Calculated properties

HSE06 on r2SCAN geometries gives an In atom (bonded to 4 O; to 5 O without the defect; 2.28 Å from the defect) at an O vacancy (charge +2; the missing O was bonded to 2 In and 2 Zn; nearest metals Zn at 1.9 Å, Zn at 2.3 Å, In at 2.3 Å, In at 3.0 Å and Zn at 3.3 Å) in low-density amorphous InGaZnO₄ (4.75 g/cm³) (remark: such values missed their lab check, which had only other elements; a learned potential made the glass; the structure isn't a minimum in HSE06; includes a lasting rearrangement of the glass) an indium-115 quadrupolar coupling C_Q of -193 MHz.